Ti2WRh9 (space group R3m), neutral Rh vacancy / r2SCAN with the RPA's correction / rhodium vacancy energy E_vac with the random-phase approximation (RPA) correction: 2.85 eV